{"formula": "ordered Hg0.5Zn0.5Se", "sg": "Pmn2_1, #31", "xc": "r2SCAN+rVV10", "bulk modulus B [GPa]": 59}
{"formula": "Rb2NaPuO4", "sg": "P2/m, #10", "xc": "r2SCAN shifted to the HSE06 gap", "n (λ = 589 nm, E at 51° to c)": 1.76, "n_b(589 nm)": 1.89, "n(589 nm) at 34° from the a axis": 1.97}
{"formula": "Y6SnP3S2", "sg": "C2/m, #12", "xc": "DFT (r2SCAN)", "centroid of the occupied P 3p PDOS (E_F = 0) [eV]": -3.13, "per-atom electron population of the occupied S(3p) states": 4.7, "centroid of the occupied S 3p PDOS (E_F = 0) [eV]": -4.77}
{"formula": "Ti2Cr4C3As3", "sg": "C2/c, #15", "xc": "DFT (r2SCAN)", "net spin moment [μ_B/atom]": 0.00}
{"formula": "Cd3UO6", "sg": "R-3, #148", "xc": "r2SCAN shifted to the HSE06 gap", "RI at 589 nm (polarization ⊥ c)": 2.11, "refractive index along the c axis at 589 nm": 2.09}
{"formula": "SrZn2F6", "sg": "P-31m, #162", "xc": "DFT (r2SCAN)", "first-neighbor distance r(Zn–F) [angstrom]": 2.03, "first-neighbor distance r(Sr–F) [angstrom]": 2.44}
{"formula": "ordered Ca3Sb1.5P0.5", "sg": "P2_1/c, #14", "xc": "r2SCAN+rVV10", "elastic tensor component C46 [GPa]": -3.1}
{"formula": "BiHfSe", "sg": "P3m1, #156", "xc": "r2SCAN+rVV10", "Bi 6s projected DOS at the Fermi level (states/eV per Bi atom)": 0.018, "Bi 6p projected DOS at the Fermi level (states/eV per Bi atom)": 0.25, "Hf 5d projected DOS at the Fermi level (states/eV per Hf atom)": 0.84, "Se 4p projected DOS at the Fermi level (states/eV per Se atom)": 0.12}